Simulation summary

compound	system	theory	remark	result
amorphous phase of InGaZnO4	reaction Zn-O + CH3OH → Zn-OCH3 + H-O of one molecule with one Zn-O bond, at a representative 2.01 Å Zn–O bond, attacked Zn coordinated by 4 O, leaving O by 2 Zn and 2 In at 107°, 118° and 127° to the bond	r2SCAN+rVV10	a learned potential made the glass	calculated band gap Eg at Γ of the pristine host (no molecule present) 1.49 eV
methylated silica glass (SiCOH) with equal numbers of methyl groups and Si atoms (simulation cell Si22C22O33H66)	reaction Si-CH3 + H2S → Si-SH + CH4 of one molecule with one Si-CH3 bond, attack at the Si of one SiO2C2 unit, 1.85 Å bond picked for low saddle-point energy, leaving C attached to 3 H and 1 Si at 111°, 111° and 113° to this bond	PBE0-D3(BJ) on r2SCAN+rVV10 geometries	the glass is a bond-switching model	calculated band gap Eg at Γ of the pristine host (no molecule present) 7.66 eV; calculated band gap Eg of the simulation cell (Γ point, pre-reactive complex) 7.08 eV; calculated transition-state band gap at Γ 5.89 eV; calculated HOMO–LUMO gap of the product cell at Γ 6.92 eV
amorphous sp²-bonded BN	reaction B-N + H2S → B-SH + H-N of one molecule with one B-N bond, at one 1.51 Å bond picked as typical, with the attacked B bonded to 3 N, and the leaving N to 3 B at angles of 102° and 125° to the bond	PBE0-D3(BJ) on r2SCAN+rVV10 geometries	the glass is a bond-switching model	calculated band gap Eg at Γ of the pristine host (no molecule present) 4.25 eV; calculated band gap Eg of the simulation cell (Γ point, pre-reactive complex) 4.21 eV; calculated HOMO–LUMO gap of the product cell at Γ 4.26 eV
amorphous phase of As2Se3	reaction Se-Se + HCl → Se-Cl + H-Se of one molecule with one Se-Se bond, at one 2.35 Å bond picked for a low transition state and for a low product, with the attacked Se bonded to 1 Se and 1 As, and the leaving Se to 1 Se and 1 As at an angle of 92° to the bond	PBE0-D3(BJ) on r2SCAN+rVV10 geometries	a learned potential made the glass; the highest of 2 saddles	calculated transition-state band gap at Γ 2.53 eV
hydrogenated amorphous silicon carbonitride (a-SiCN:H, 21 at.% H, Si46N32C26H28 cell)	reaction Si-C + H2 → Si-H + H-C of one molecule with one Si-C bond, scission of a representative 1.9 Å bond, with 3 N and 1 C around the attacked silicon and 1 H and 3 Si around the leaving carbon, whose other bonds lie 87°, 123° and 136° from it	r2SCAN+rVV10	the glass is a bond-switching model; this glass's gap and easiest reactions may be those of defects	calculated band gap Eg at Γ of the pristine host (no molecule present) 3.15 eV; calculated band gap Eg of the simulation cell (Γ point, pre-reactive complex) 3.16 eV; calculated transition-state band gap at Γ 3.17 eV; calculated HOMO–LUMO gap of the product cell at Γ 3.21 eV
amorphous phase of LaAlO3	reaction Al-O + H2O → Al-OH + H-O of one molecule with one Al-O bond, at one 1.76 Å bond picked for a low transition state and for a low product, with the attacked Al bonded to 4 O, and the leaving O to 2 Al and 1 La at angles of 95° and 121° to the bond	r2SCAN+rVV10	a learned potential made the glass	calculated band gap Eg at Γ of the pristine host (no molecule present) 4.14 eV; calculated band gap Eg of the simulation cell (Γ point, pre-reactive complex) 4.13 eV
amorphous hydrogenated silicon-rich nitride (SiN:H) with 13 atomic percent hydrogen (simulation cell Si52N56H16)	reaction Si-Si + H2 → Si-H + H-Si of one molecule with one Si-Si bond, at one 2.37 Å bond picked as typical, with the attacked Si bonded to 2 N and 2 Si, and the leaving Si to 1 H, 2 N and 1 Si at angles of 100°, 114° and 119° to the bond	PBE0-D3(BJ) on r2SCAN+rVV10 geometries	the glass is a bond-switching model	calculated band gap Eg at Γ of the pristine host (no molecule present) 4.08 eV; calculated band gap Eg of the simulation cell (Γ point, pre-reactive complex) 4.07 eV; calculated HOMO–LUMO gap of the product cell at Γ 4.37 eV
amorphous phase of Ga2O3	reaction Ga-O + HCl → Ga-Cl + H-O of one molecule with one Ga-O bond, one Ga–O bond (2.03 Å, chosen for a low saddle-point energy), Ga under attack 5-fold coordinated by O, leaving O 4-fold by Ga at 92°, 94° and 138° to the bond	r2SCAN+rVV10	a learned potential made the glass	calculated band gap Eg at Γ of the pristine host (no molecule present) 2.60 eV
hydrogenated amorphous SiC with 42 atomic percent hydrogen (simulated as Si40C44H60)	reaction Si-CH3 + HBr → Si-Br + CH4 of one molecule with one Si-CH3 bond, low-product bond of 1.89 Å, the attacked Si in 4-fold C coordination, the leaving C linked to 3 H and 1 Si at 104°, 109° and 122° to the bond	r2SCAN+rVV10	the glass is a bond-switching model	calculated band gap Eg at Γ of the pristine host (no molecule present) 2.92 eV; calculated band gap Eg of the simulation cell (Γ point, pre-reactive complex) 2.92 eV; calculated HOMO–LUMO gap of the product cell at Γ 2.93 eV
amorphous phase of HfAl2O5	reaction Hf-O + HBr → Hf-Br + H-O of one molecule with one Hf-O bond, one typical site with d(Hf–O) = 2.11 Å, CN(attacked Hf) = 7 O, CN(leaving O) = 2 Al + 1 Hf, angles at O = 100° and 101° to this bond	PBE0-D3(BJ) on r2SCAN+rVV10 geometries	a learned potential made the glass; the molecule falls apart with no barrier; the attacked bond doesn't fully break	calculated HOMO–LUMO gap of the product cell at Γ 6.36 eV
amorphous Ta2O5	reaction Ta-O + CH3OH → Ta-OCH3 + H-O of one molecule with one Ta-O bond, at one 1.84 Å bond picked as typical, with the attacked Ta bonded to 6 O, and the leaving O to 2 Ta at an angle of 145° to the bond	r2SCAN+rVV10	a learned potential made the glass; the attacked bond doesn't fully break; a higher saddle may lie on the way; the search may have missed a lower form	calculated transition-state band gap at Γ 3.50 eV
amorphous phase of Nb2O5	reaction Nb-O + H2S → Nb-SH + H-O of one molecule with one Nb-O bond, local geometry of one site selected for a low transition state: Nb–O 2.01 Å, Nb–O–Nb 151°, 5 O nearest neighbours at the attacked Nb, 2 Nb at the leaving O	PBE0-D3(BJ) on r2SCAN+rVV10 geometries	a learned potential made the glass; the attacked bond doesn't fully break	calculated transition-state band gap at Γ 4.66 eV; calculated HOMO–LUMO gap of the product cell at Γ 3.98 eV